First-principles data

compound & space group & case & method & remark & result \\
\hline
4H-SiC/SiO₂ heterostructure formed on the polar faces & - & C atom (bonded to 4 Si at 1.86 to 1.90 Å; 3.1 Å from the defect's centre; 6.4 Å into the 4H-SiC from the interface at the Si face (0001) of 4H-SiC) at Si on C's site (charge 0; 6.4 Å into the 4H-SiC from the interface at the Si face (0001) of 4H-SiC) in a stack & PBEsol ΔSCF on HSE06 geometries & atoms' shifts narrowly missed their lab check; one small model of the interface & change in the same atom's C 1s binding energy on introducing the defect -0.05 eV; initial-state term of ΔEB(C 1s) relative to the same atom in the defect-free model 0.00 eV; final-state (screening) contribution to the C 1s binding energy shift relative to the same atom in the defect-free structure -0.05 eV \\
Pca2_1 HfO₂ (001) slab in vacuum (6 cation layers) & - & polar axis along c, under -1.5% biaxial strain, 1 OH⁻ adsorbed on the positive surface and 1 H⁺ on the negative surface per 25 Å² cell & r2SCAN+rVV10 & not checked against measurements & surface energy (mean of both faces, relative to the equally strained crystal and free H2O at 0 K) 1.58 J/m2; energy relative to the bulk monoclinic (P21/c) phase without strain and free H2O at 0 K 487.2 meV per cation; total energy of the uncleaved crystal at matching strain relative to that of undeformed monoclinic bulk (space group P21/c) 69.4 meV per cation \\
N_O in low-density a-InGaZnO₄ (5.24 g/cm³) & - & host O site (original neighbors: Ga 1.82 Å, Zn 1.90 Å, In 2.11 Å), Fermi level: CBM, references: 1/2 N₂, 1/2 O₂ & hybrid DFT (HSE06) & a learned potential made the glass; not checked against measurements, and a related check on crystals missed; one site in one model; includes a lasting rearrangement of the glass & E^f (q = -1) 3.76 eV \\
an isolated pair of neutral Ag and Ta atoms & - & lowest electronic state found, head-on collision, by centre-of-mass energy & scalar-relativistic LDA & not checked against measurements; lacks spin-orbit coupling, which matters here & r_min at 1 eV 1.943 Å; r_min at 3 eV 1.845 Å; r_min at 10 eV 1.659 Å; r_min at 30 eV 1.442 Å; r_min at 100 eV 1.185 Å \\
gas-phase EI fragmentation BeCl₂ + e⁻ → [BeCl]⁺ + Cl + 2e⁻ & - & - & PBE0-D3(BJ)//ωB97X-D3(BJ) & not checked against measurements & 0 K thermochemical threshold energy 14.22 eV \\
Cl on O's site in amorphous In-Ga-Zn oxide (In:Ga:Zn = 4:1:1) & - & at an O site originally bonded to Zn at 1.96 Å, In at 2.09 Å, In at 2.14 Å, In at 2.20 Å & DD-PBE0 & a learned potential made the glass; not checked against measurements; one site in one model; the ion has left its site, so it's more like an interstitial near a neutral vacancy; includes a lasting rearrangement of the glass & transition level ε(1+/1-) measured down from the CBM -0.69 eV \\
4H-SiC & P63mc & La on C's site, 4H polytype, hexagonal (h) C site, charge -1, La relaxed off the site, no free-carrier scattering, 1e20 defects/cm³, 300 K, relaxation-time approximation & PBEsol (partly with r2SCAN force constants) + T-matrix and Boltzmann transport & the same calculation in r2SCAN missed its lab check on dopants that give free carriers; the defect's scattering is probably a little low; from a small supercell, whose images affect the defect strongly & phonon frequency at 50% cumulative lattice thermal conductivity 2.3 THz; phonon mean free path at 50% cumulative thermal conductivity 440 nm \\
reaction AlFCl₂(g) + e⁻ → AlFCl(g) + Cl⁻(g) & - & - & r2SCAN-D4//ωB97X-D3(BJ) & not checked against measurements & 0 K thermochemical threshold energy 1.32 eV \\